MgCp2 adsorbed on Si(100)-(2×1), with one H on each dimer atom, associative (non-dissociative) adsorption at 0.85 nm⁻²
functional: r2SCAN+rVV10
shortest non-bonded adsorbate Mg to surface H distance: 3.25 Å

MgCp2 adsorbed on amorphous SiO2 with 4.1 Si-CH3 per nm², coverage 0.69 per nm², intact
functional: r2SCAN+rVV10
remark: one small patch, and a learned potential made the glass
shortest non-bonded adsorbate Mg to surface H distance: 3.18 Å
largest change in Mg-C bond length on adsorption: 0.044 Å